Calculated properties

AuCu3-type ThSn₃ in Pm3̄m (-1% biaxial strain in the (001) plane) was studied in r²SCAN (remark: without LO-TO splitting), where its highest optical phonon frequency at Γ equals 136 cm^-1.

tetragonal ordered CoGa₀.₅Al₀.₅ in P4/mmm was studied in PBE (remark: without LO-TO splitting), where its highest optical phonon frequency at Γ equals 351 cm^-1.

tetragonal RuPd in P4/mmm was studied in PBEsol (remark: without LO-TO splitting), where its highest optical phonon frequency at Γ equals 216 cm^-1.

La2YAlO6 in Fm-3m was studied in MACE-MPA-0 (machine-learned potential) (remark: without LO-TO splitting), where its highest optical phonon frequency at Γ equals 785 cm^-1.

orthorhombic titanium orthosilicate (TiSiO₄) in Cmmm was studied in rigid-ion Morse (force field) (remark: without LO-TO splitting), where its highest optical phonon frequency at Γ equals 953 cm^-1.

Within r²SCAN, D03-ordered triiron aluminide (at 10 GPa) (remark: doubtful; without LO-TO splitting) is found to have a highest optical phonon frequency at Γ of 386 cm^-1.

Within r²SCAN, half-Heusler MgAuSn in F4̄3m (at 6 GPa) (remark: without LO-TO splitting) is found to have a highest optical phonon frequency at Γ of 239 cm^-1.

Within Tersoff (force field), tetragonal ordered Ge₀.₉Si₀.₁ in I4̄m2 (+2.4% shear strain between [001] and [100]) (remark: without LO-TO splitting) is found to have a highest optical phonon frequency at Γ of 434 cm^-1.